{"formula": "BeCo2Si", "sg": "Fm-3m", "case": "(110) surface, 9.4 Å film", "xc": "LDA", "remark": "doubtful: it includes the strain energy of another functional's geometry", "γ_surf [J m⁻²]": 2.77}
{"formula": "LaPd2As2 (100) surface", "sg": "I4/mmm", "case": "d_slab = 6.4 Å", "xc": "RPBE", "remark": "doubtful", "DOS within ~0.2 eV of E_F [states/eV per atom]": 0.477}
{"formula": "InGaN2", "sg": "P3m1", "case": "neutral In-on-Ga antisite (site 1 of 4), 48-atom cell, from the pure elements", "xc": "SCAN", "remark": "doubtful: it includes the strain energy of another functional's geometry", "formation enthalpy [eV]": 0.80}
{"formula": "Zr3Mn8Al", "sg": "P3m1", "xc": "GGA-PBE", "theoretical E_g [eV]": 0.00}
{"formula": "In3P2As", "sg": "I-4m2", "xc": "MACE-MPA-0 (machine-learned potential)", "single-crystal elastic constant C44 [GPa]": 35.62, "Poisson's ratio (Voigt–Reuss–Hill average)": 0.320, "Vickers hardness H_V from an empirical formula [GPa]": 3.948, "speed of sound (longitudinal, polycrystalline) [km s⁻¹]": 4.524, "transverse acoustic velocity v_T in polycrystalline form [km s⁻¹]": 2.328, "θ_D from the mean sound velocity [K]": 256.8}
{"formula": "InTe", "sg": "Fm-3m", "case": "(001) surface, 6.3 Å film", "xc": "rVV10", "γ_surf [J m⁻²]": 0.30}
{"formula": "zinc-blende Si0.5Ge0.5", "case": "neutral Ge_{Si}, 32-atom simulation cell", "xc": "LDA", "average outward movement of the atoms coordinating the defect site [angstrom]": 0.037, "max. displacement of host atoms [angstrom]": 0.037}
{"formula": "ordered SnSe1.25S0.75", "sg": "Cm", "xc": "r²SCAN", "theoretical largest eigenvalue gap in the neighborhood of the Fermi level [eV]": 0.732, "theoretical E_LUMO − E_HOMO [eV]": 0.732}